ordered WGe₀.₅Si₁.₅ (P4mm, #99), (110)-oriented surface, 6.9 Å slab / DFT (PBE) (remark: doubtful) / N(E) within ~0.2 eV of E_F: 0.637 states/eV per atom
SrFe2As2, (101) film, about 8 Å thick, with Bi for the outermost As / DFT (PBE) / magnetic moment per atom: 0.83 Bohr magnetons per atom